Formula; Case; Functional; Remark; Result
W(110) with a (2×1) array of threefold-coordinated O adatoms at a coverage of 0.5 ML; "reaction [C4H9S]* + HfCl4 → Cl* + [C4H9S]HfCl3* at a full inhibitor layer of butanethiol (bound by BuSH → C4H9S* + ½ H2; 5.3 per nm²), less one molecule per cell,, 1.70 nm² cell"; rev-vdW-DF2//r2SCAN+rVV10; "not checked against measurements; the reference layer relaxed to a lower form; the top may be a constrained point on the way into the layer"; TS energy relative to separated reactants 0.88 eV
a-HfO2 slab with 6.7 surface OH per nm²; "reaction [C6H6N]* + Hf(NO3)4 → NO3* + [C6H6N]Hf(NO3)3 at a full inhibitor layer of aniline (bound by aniline + OH* → C6H6N* + H2O; 4.2 per nm²), less one molecule per cell,, 1.19 nm² cell"; optB88-vdW//r2SCAN+rVV10; "not checked against measurements; from a constrained structure, not a true saddle; one patch of a glass that a learned potential made"; "TS energy relative to separated reactants -0.12 eV; ETS − EIS, with the adsorbed state as initial state (IS) 0.87 eV"